Calculated properties

[HISS] substitutional Si on the C site near the interface of SiO2 on the polar faces of 4H-SiC, model 3, 0.7 Å into the 4H-SiC from interface 1, the Si face, (0001), of 4H-SiC against SiO2, at a site bonded to 4 Si, Fermi level at the VBM of 4H-SiC, against Si and graphite (remark: one site in one model; not checked against measurements): ΔEf, charge state +2 = 2.06 eV, ΔEf, charge state +1 = 2.55 eV, ΔEf, charge state 0 = 2.66 eV